Computed values

Compound	Space group	Case	Theory	Remark	Result
Cr2MoRu	R-3m, No. 166	-	r2SCAN	-	enthalpy of formation 0.29 eV atom⁻¹
Pb2SnSTe2	P3m1, No. 156	ε_biax = +1.6% in the (0001) plane	LDA	without LO-TO splitting	highest-frequency Γ mode without LO–TO splitting 176 cm-1